First-principles data

monoclinic Y₄SbAsS₂ (P2/m, no. 10); r2SCAN meta-GGA; mean Bader basin volume (Y): 15.9 Å³; mean Bader basin volume (Sb): 38.3 Å³; mean Bader basin volume (As): 33.4 Å³; mean Bader basin volume (S): 29.1 Å³
orthorhombic V₃SnN (Cmcm, no. 63); r2SCAN meta-GGA; mean Bader basin volume (V): 11.2 Å³; mean Bader basin volume (Sn): 25.0 Å³; mean Bader basin volume (N): 10.3 Å³
monoclinic RhSnTe₄ (C2/m, no. 12); r2SCAN+rVV10; mean Bader basin volume (Rh): 17.6 Å³; mean Bader basin volume (Sn): 21.0 Å³; mean Bader basin volume (Te): 32.5 Å³
orthorhombic Hf₂Fe₃Ga₄ (Fmmm, no. 69); r2SCAN meta-GGA; mean Bader basin volume (Hf): 14.6 Å³; mean Bader basin volume (Fe): 13.4 Å³; mean Bader basin volume (Ga): 16.2 Å³
Hf6AuIn (Pm-3); r2SCAN meta-GGA; mean Bader basin volume (Hf): 18.6 Å³; mean Bader basin volume (Au): 28.8 Å³; mean Bader basin volume (In): 26.5 Å³
tetragonal Sr₂CuRhO₆ (I4/m, no. 87); r2SCAN meta-GGA; mean Bader basin volume (Sr): 15.4 Å³; mean Bader basin volume (Cu): 7.9 Å³; mean Bader basin volume (Rh): 9.7 Å³; mean Bader basin volume (O): 11.9 Å³
triclinic C₁₂H₂₁BrO₃ (P1̄, no. 2); r2SCAN+rVV10; mean Bader basin volume (C): 7.7 Å³; mean Bader basin volume (H): 6.4 Å³; mean Bader basin volume (O): 15.2 Å³; mean Bader basin volume (Br): 34.7 Å³
tetragonal LaYCo₄P₄ (P4/mmm, no. 123); r2SCAN meta-GGA; mean Bader basin volume (La): 20.7 Å³; mean Bader basin volume (Y): 13.7 Å³; mean Bader basin volume (Co): 11.4 Å³; mean Bader basin volume (P): 17.1 Å³
pyrochlore scandium pyrosilicate (Fd3̄m, no. 227); r2SCAN meta-GGA; mean Bader basin volume (Sc): 8.2 Å³; mean Bader basin volume (Si): 2.5 Å³; mean Bader basin volume (O): 11.2 Å³
monoclinic PtZn₂Ga₈ (C2/m, no. 12); r2SCAN meta-GGA; mean Bader basin volume (Pt): 21.9 Å³; mean Bader basin volume (Zn): 14.9 Å³; mean Bader basin volume (Ga): 18.2 Å³
monoclinic Mg₂Pd₃Pt₄ (C2/m, no. 12); r2SCAN meta-GGA; mean Bader basin volume (Mg): 5.1 Å³; mean Bader basin volume (Pd): 16.5 Å³; mean Bader basin volume (Pt): 19.3 Å³
Sr8Bi4OF2 (I4/mmm); r2SCAN+rVV10; mean Bader basin volume (Sr): 20.5 Å³; mean Bader basin volume (Bi): 58.7 Å³; mean Bader basin volume (O): 17.6 Å³; mean Bader basin volume (F): 13.9 Å³